Cu3 La1 Si1 (Cmcm)
functional: DFT-r2SCAN
nearest neighbours (Cu–Si): 2.36 Å
nearest neighbours (La–Si): 3.18 Å